DFT results

crystal  case  theory  remark  binding energy E_b of the chlorine 2p3/2 level with respect to the vacuum level of the surface without adsorbates (calibrated to one measured line) [eV]
hydroxyl-covered monoclinic HfO2(001) with a bridging OH density of 7.6 × 10¹⁴ cm⁻²  Cl atom (in AlCl2; bonded to Al, and to Hf of the surface; accepting an H bond from O) of the adsorbed product of the step O-H* + AlCl3 → O-AlCl2* + HCl, adsorbed at a surface density of 0.95 × 10¹⁴ per cm²  HSE06 ΔSCF on r²SCAN+rVV10 geometries  its lab check passed, but had no case like this; the product may have lower forms  203.78